DFT results

## WTiMo2S8 (space group P3m1), Nb substituting for Mo (site 1 of 2), 1 in 6
r2SCAN+D3(BJ) results
substitution energy: -0.65 eV

## pilsenite (Bi4Te3), Mg dopant on a Bi site (Mg(Bi)) (3-fold site), on 1 of 16 sublattice sites
LDA results
remark: doubtful: it includes the strain energy of another functional's geometry
substitution energy: 0.24 eV